HSE06 predicts that the Sn_In defect in monoclinic In2Ag2TeSe3 (space group C2) has a transition level above valence band (+1/0) of 0.92 eV and a transition level below conduction band (+1/0) of 0.01 eV.
r2SCAN+U+rVV10 gives orthorhombic MnCuO2F2 (space group Cmmm) an exfoliation energy of 28.8 meV/Å², an exfoliation energy of 85 meV/atom, a layer states at Fermi level of 0.20 per eV per atom and a layer band overlap of 0.66 eV.
HSE06 gives the monoclinic Mn2MoP12(001) surface (space group C2/c) (top layer P, then Mn, from the bulk band edges) an electron affinity of 4.39 eV.
r2SCAN+rVV10 with HSE06 band edges predicts that S on Se's site in Ge8Se7S (space group P-1) (site 2i at 0.39 0.41 0.65, in the growth that favours it most) has a formation energy with Fermi level at valence band top (charge 0) of 0.02 eV.
r2SCAN with HSE06 band edges predicts that vanadium on the Ir site in orthorhombic Ir2S3 (space group Pbcn) (optimal growth conditions for forming the defect) has a formation energy with Fermi level in mid gap of 0.62 eV.
r2SCAN with HSE06 band edges gives orthorhombic SrBa2O3 (space group Immm) a p type limit above valence band of 0.16 eV and a n type limit below conduction band of -0.64 eV.
HSE06 predicts that F on O's site next to a vacancy of La in hexagonal La2O3 (space group P-3m1) (remark: the host may rearrange around F_O–v_La(0); F_O–v_La can rearrange into a lower defect; a level of F_O(0) may be missing; the host may rearrange around v_La(0)) has a binding energy (positive if they attract) (between neutral defects) of 4.35 eV.
r2SCAN with HSE06 band edges predicts that the O_i defect in beta-GaNaO2 (optimal growth conditions for forming the defect) has a formation energy with Fermi level in mid gap of 2.52 eV.